{"formula": "PtAl2", "sg": "Fm-3m", "case": "interstitial H, ground-state configuration, H adjacent to 1 Pt", "xc": "DFT-r2SCAN", "ħω_min of the three H normal modes (frozen host) [meV]": 43, "ħω_2 of H in the frozen host (ω1 ≤ ω2 ≤ ω3) [meV]": 43, "vibrational quantum hν of H in a rigid host (stiffest of three modes) [meV]": 231}
{"formula": "TaN", "sg": "P-62m", "case": "hydrogen trapped by the tantalum vacancy, lowest-energy Ta site, H coordinated by 3 Ta and 6 N", "xc": "DFT-r2SCAN", "ħω_min of the three H normal modes (frozen host) [meV]": 138, "ħω_2 of H in the frozen host (ω1 ≤ ω2 ≤ ω3) [meV]": 159, "vibrational quantum hν of H in a rigid host (stiffest of three modes) [meV]": 175}